crystal; symmetry; case; functional; remark; result
AgBiF4; I41/amd; -; r2SCAN+D4; -; theoretical band gap 3.38 eV
triclinic H₂ScBr₅; P1; -; rev-vdW-DF2; doubtful: it includes the strain energy of another functional's geometry; formation energy -1.13 eV/atom
tetragonal ditantalum silicide; I4/mcm; (110)-plane biaxial strain: +2.4%, cell clamped out of plane; PET-OMAD-S (machine-learned potential); -; lowest optical phonon at the zone centre (negative if imaginary) 84.10 cm⁻¹
trigonal TaWS₃Te; P3m1; +3% axial strain in the [11̄00] direction; r2SCAN+D3(BJ); -; "lattice constant a 3.404 Å; lattice constant c 12.59 Å; density 7.879 g/cm³; mean distance to the nearest neighbour 2.491 Å; shortest distance from Ta to its first shell of neighbours 2.468 Å; longest distance from Ta to its first shell of neighbours 2.500 Å"